Simulation summary

Crystal & Symmetry & Theory & Result \\
\hline
LaAu$_3$Te$_3$ & R$\bar{3}$, no. 148 & r²SCAN+rVV10 & electric field gradient V$_{zz}$ at La 2.16 ×10²¹ V/m²; η$_Q$(La) 0.00; unsigned quadrupole coupling constant (QCC) of La 10.7 MHz; position of the highest-frequency peak in the lanthanum NQR spectrum 2.30 MHz; electric field gradient V$_{zz}$ at Te -30.2 ×10²¹ V/m²; η$_Q$(Te) 0.43 \\
gamma-Hf(H$_2$PO$_4$)(PO$_4$)·2H$_2$O & - & r²SCAN+rVV10 & electric field gradient V$_{zz}$ at Hf 6.26 ×10²¹ V/m²; η$_Q$(Hf) 0.52; unsigned quadrupole coupling constant (QCC) of Hf 511 MHz; position of the highest-frequency peak in the hafnium NQR spectrum 106 MHz \\
Sc$_2$TiZn & P4/mmm, no. 123 & r²SCAN & electric field gradient V$_{zz}$ at Sc -1.23 ×10²¹ V/m²; η$_Q$(Sc) 0.00; unsigned quadrupole coupling constant (QCC) of Sc 6.55 MHz; position of the highest-frequency peak in the scandium NQR spectrum 1.40 MHz; electric field gradient V$_{zz}$ at Ti -0.04 ×10²¹ V/m²; η$_Q$(Ti) 0.00 \\
NaSn$_2$SbBr$_8$ & P2/m, no. 10 & r²SCAN+rVV10 & electric field gradient V$_{zz}$ at Na 0.50 ×10²¹ V/m²; η$_Q$(Na) 0.45; unsigned quadrupole coupling constant (QCC) of Na 1.25 MHz; position of the highest-frequency peak in the sodium NQR spectrum 0.647 MHz; electric field gradient V$_{zz}$ at Sn -3.31 ×10²¹ V/m²; η$_Q$(Sn) 0.64 \\
Li$_2$PuF$_8$ & I4/mmm, no. 139 & r²SCAN+U & electric field gradient V$_{zz}$ at Li 0.013 ×10²¹ V/m²; η$_Q$(Li) 0.75; unsigned quadrupole coupling constant (QCC) of Li 0.012 MHz; position of the highest-frequency peak in the lithium NQR spectrum 0.007 MHz; electric field gradient V$_{zz}$ at F 10.9 ×10²¹ V/m²; η$_Q$(F) 0.20 \\
Hf$_3$CoN & Cmcm, no. 63 & r²SCAN & electric field gradient V$_{zz}$ at Co 7.03 ×10²¹ V/m²; η$_Q$(Co) 0.87; unsigned quadrupole coupling constant (QCC) of Co 71.4 MHz; position of the highest-frequency peak in the cobalt NQR spectrum 14.1 MHz; electric field gradient V$_{zz}$ at N -0.53 ×10²¹ V/m²; η$_Q$(N) 0.53 \\
Y$_2$MgGe$_2$ & P4/mbm, no. 127 & r²SCAN & electric field gradient V$_{zz}$ at Ge 9.57 ×10²¹ V/m²; η$_Q$(Ge) 0.85; unsigned quadrupole coupling constant (QCC) of Ge 45.3 MHz; position of the highest-frequency peak in the germanium NQR spectrum 7.09 MHz \\
Y$_6$Te$_2$S & C2/m, no. 12 & r²SCAN+rVV10 & electric field gradient V$_{zz}$ at Te -9.40 ×10²¹ V/m²; η$_Q$(Te) 0.25; electric field gradient V$_{zz}$ at S -1.26 ×10²¹ V/m²; η$_Q$(S) 0.78; unsigned quadrupole coupling constant (QCC) of S 2.11 MHz; position of the highest-frequency peak in the sulfur NQR spectrum 1.16 MHz \\
Ag$_5$Au$_4$Sn & C2/m, no. 12 & r²SCAN & electric field gradient V$_{zz}$ at Sn 3.70 ×10²¹ V/m²; η$_Q$(Sn) 0.21 \\
LaMgAgGe$_2$ & I$\bar{4}$m2, no. 119 & r²SCAN & electric field gradient V$_{zz}$ at La 5.05 ×10²¹ V/m²; η$_Q$(La) 0.00; unsigned quadrupole coupling constant (QCC) of La 25.2 MHz; position of the highest-frequency peak in the lanthanum NQR spectrum 5.39 MHz; electric field gradient V$_{zz}$ at Mg -0.75 ×10²¹ V/m²; η$_Q$(Mg) 0.00 \\
Sr$_2$AuZn$_4$Sn$_3$ & P$\bar{4}$m2, no. 115 & r²SCAN & electric field gradient V$_{zz}$ at Sr -1.99 ×10²¹ V/m²; η$_Q$(Sr) 0.74; unsigned quadrupole coupling constant (QCC) of Sr 14.6 MHz; position of the highest-frequency peak in the strontium NQR spectrum 2.33 MHz \\
Cs2RbOsO4 & C2 & r²SCAN & electric field gradient V$_{zz}$ at Rb -1.62 ×10²¹ V/m²; η$_Q$(Rb) 0.01; unsigned quadrupole coupling constant (QCC) of Rb 5.23 MHz; position of the highest-frequency peak in the rubidium NQR spectrum 2.62 MHz \\
Ag$_3$Rh(PO$_4$)$_2$ & C2/m, no. 12 & r²SCAN & electric field gradient V$_{zz}$ at Rh -1.76 ×10²¹ V/m²; η$_Q$(Rh) 0.77; electric field gradient V$_{zz}$ at P 0.71 ×10²¹ V/m²; η$_Q$(P) 0.91 \\
YbGaGe & P6$_3$/mmc, no. 194 & r²SCAN & electric field gradient V$_{zz}$ at Ga 2.18 ×10²¹ V/m²; η$_Q$(Ga) 0.00; unsigned quadrupole coupling constant (QCC) of Ga 9.02 MHz; position of the highest-frequency peak in the gallium NQR spectrum 4.51 MHz; electric field gradient V$_{zz}$ at Ge -3.63 ×10²¹ V/m²; η$_Q$(Ge) 0.00 \\
La$_2$TiRh$_3$P$_4$ & P$\bar{4}$m2, no. 115 & r²SCAN & electric field gradient V$_{zz}$ at La -2.14 ×10²¹ V/m²; η$_Q$(La) 0.97; unsigned quadrupole coupling constant (QCC) of La 10.7 MHz; position of the highest-frequency peak in the lanthanum NQR spectrum 2.06 MHz; electric field gradient V$_{zz}$ at Ti 1.70 ×10²¹ V/m²; η$_Q$(Ti) 0.00 \\
SrSb$_2$ & Pnma, no. 62 & r²SCAN+rVV10 & electric field gradient V$_{zz}$ at Sr 1.61 ×10²¹ V/m²; η$_Q$(Sr) 0.15; unsigned quadrupole coupling constant (QCC) of Sr 11.9 MHz; position of the highest-frequency peak in the strontium NQR spectrum 1.97 MHz \\